Formula; Space group; Case; Theory; Remark; Result
scheelite-type CaMoO4; I41/a; W substituting for Ca, 1 in 4; r2SCAN meta-GGA; -; substitution energy 7.67 eV
orthorhombic intermetallic LaPt₃Al₂; Cmcm; -; OFR2; -; D(E) averaged from about 0.4 eV below to about 0.4 eV above EF 0.456 states/eV per atom
Ga4Se3S; Cm; sheet, 1 layer; HSE06@PBE; -; calculated bandgap energy 2.95 eV
intermetallic TiW₂Mn; -; (110) thin film, about 9 Å thick, with hafnium in place of the outermost titanium; DFT-LDA; doubtful; WF 4.80 eV